GGA-PBEsol run on asymmetric 43.1° grain boundary (3 -15 5)/(13 -9 3) (Σ37) in bcc Mo (remark: not checked against measurements) finished: grain boundary energy per unit area = 2.28 J m-2
r²SCAN run on the asymmetric 27.8° grain boundary (2 -8 7)/(-10 4 1) (Σ13) in CsCl-type IrAl (remark: not checked against measurements) finished: grain boundary energy per unit area = 1.67 J m-2
GGA-PBEsol run on the Σ9 (221)[1-10] symmetric tilt grain boundary in L12 Al3Sc (remark: not checked against measurements) finished: grain boundary energy per unit area = 0.915 J m-2
r²SCAN run on the (10-14)[1-210] symmetric tilt grain boundary in hcp Ru (remark: this method missed its lab check) finished: grain boundary energy per unit area = 1.865 J m-2, excess volume per area, ΔV/A = 0.28 Å
RPBE run on (10-14) twin interface in TaN (WC type) (remark: not checked against measurements; a lower structure may exist) finished: grain boundary energy per unit area = 2.013 J m-2
RPBE run on 24.7° [110] (-6 6 5)/(-7 7 1) asymmetric tilt grain boundary in CsCl-type RuAl (remark: not checked against measurements) finished: grain boundary energy per unit area = 1.51 J m-2
GGA-PBEsol run on symmetrical tilt grain boundary (11-21)[1-100] in hcp zirconium (remark: the same calculation in r2SCAN missed its lab check) finished: grain boundary energy per unit area = 0.228 J m-2
RPBE run on Σ7 (21-30)[0001] symmetric tilt grain boundary in hcp Os (remark: the same calculation in r2SCAN missed its lab check) finished: grain boundary energy per unit area = 2.166 J m-2
GGA-PBEsol run on (121) twin boundary in m-HfO2 (remark: not checked against measurements) finished: grain boundary energy per unit area = 1.397 J m-2
RPBE run on the asymmetric 33.6° grain boundary (-2 -13 5)/(-3 -3 2) (Σ33) in bcc W (remark: not checked against measurements) finished: grain boundary energy per unit area = 2.4 J m-2
RPBE run on Σ3 (441)/(225)[1-10] ATGB in fcc Ir (remark: the same calculation in r2SCAN missed its lab check) finished: grain boundary energy per unit area = 0.839 J m-2
RPBE run on (10-12) twin grain boundary in WC-structured WC (remark: not checked against measurements) finished: grain boundary energy per unit area = 2.193 J m-2
GGA-PBEsol run on Σ31 (651)[-111] symmetric tilt grain boundary in rock-salt TiN (remark: not checked against measurements) finished: grain boundary energy per unit area = 2.320 J m-2
r²SCAN run on the Σ5 (210)[001] symmetric tilt grain boundary in C11b WSi2 (remark: not checked against measurements) finished: grain boundary energy per unit area = 1.749 J m-2, excess volume per area, ΔV/A = 0.17 Å
r²SCAN run on (110) twin boundary in B20 CoSi (remark: not checked against measurements; a lower structure may exist) finished: grain boundary energy per unit area = 0.925 J m-2, excess volume per area, ΔV/A = 0.42 Å
RPBE run on the Σ93 (825)[11-2] symmetric tilt grain boundary in fcc Rh (remark: the same calculation in r2SCAN missed its lab check) finished: grain boundary energy per unit area = 1.403 J m-2
RPBE run on the asymmetric 33.6° grain boundary (-2 -13 5)/(-3 -3 2) (Σ33) in CsCl-type NiAl (remark: not checked against measurements) finished: grain boundary energy per unit area = 1.06 J m-2
RPBE run on the Σ29 (520)[001] symmetric tilt grain boundary in bcc Ta (remark: the same calculation in r2SCAN missed its lab check) finished: grain boundary energy per unit area = 1.507 J m-2
GGA-PBEsol run on the (10-12) twin boundary in WC-type MoP (remark: not checked against measurements) finished: grain boundary energy per unit area = 1.297 J m-2
RPBE run on [-111] symmetric tilt GB Σ13(431) of fcc-Cu (remark: the same calculation in r2SCAN missed its lab check) finished: grain boundary energy per unit area = 0.760 J m-2
GGA-PBEsol run on Σ25 (430)[001] symmetric tilt grain boundary in diamond-cubic Si (remark: not checked against measurements; may depend on the cell's size) finished: grain boundary energy per unit area = 0.576 J m-2
GGA-PBEsol run on the (302)[010] symmetric tilt grain boundary in rutile TiO2 (remark: not checked against measurements; may depend on the cell's size; a lower structure may exist; the boundary is a wide layer) finished: grain boundary energy per unit area = 1.064 J m-2
HSE06 run on the Σ67 (337)[1-10] symmetric tilt grain boundary in diamond-cubic C (remark: not checked against measurements; a lower structure may exist) finished: grain boundary energy per unit area = 3.364 J m-2
r²SCAN run on (321) twinning boundary in β-phase Sn (remark: this method missed its lab check; r2SCAN puts another bulk phase lower; the boundary is a wide layer; sensitive to the k-points) finished: grain boundary energy per unit area = 0.223 J m-2, GB excess volume per unit area = 0.28 Å
GGA-PBEsol run on Σ59 [11-2](7-13) STGB in FCC Ag (remark: the same calculation in r2SCAN missed its lab check) finished: grain boundary energy per unit area = 0.701 J m-2
r²SCAN run on [1-100](11-23) symmetric tilt GB (tilt axis, then GB plane) in hcp Ti (remark: this method missed its lab check; may depend on the cell's size) finished: grain boundary energy per unit area = 0.694 J m-2, excess volume per area, ΔV/A = 0.20 Å
r²SCAN run on the Σ3 (11-1)/(-1-15)[1-10] asymmetric tilt grain boundary in diamond-cubic Ge (remark: not checked against measurements; may depend on the cell's size) finished: grain boundary energy per unit area = 0.624 J m-2, GB excess volume per unit area = 0.18 Å
GGA-PBEsol run on the Σ7 (41-50)[0001] symmetric tilt grain boundary in hcp Hf (remark: the same calculation in r2SCAN missed its lab check; a lower structure may exist; may depend on the cell's size; the boundary is a wide layer) finished: grain boundary energy per unit area = 0.725 J m-2
GGA-PBEsol run on Σ25(710)[001] symmetric tilt GB in fcc Al (remark: the same calculation in r2SCAN missed its lab check) finished: grain boundary energy per unit area = 0.531 J m-2
r²SCAN run on asymmetric 43.1° grain boundary (3 -15 5)/(13 -9 3) (Σ37) in fluorite NiSi2 (remark: not checked against measurements) finished: grain boundary energy per unit area = 1.03 J m-2
r²SCAN run on C54 TiSi2 67° (-1 3 -1)/(-2 0 1) asymmetric GB, cell axes named in order of increasing length, a, b, c (remark: not checked against measurements) finished: grain boundary energy per unit area = 1.24 J m-2
RPBE run on Σ3 [1-10] (22-1)/(001) asymmetrical tilt grain boundary in bcc niobium (remark: the same calculation in r2SCAN missed its lab check) finished: grain boundary energy per unit area = 0.724 J m-2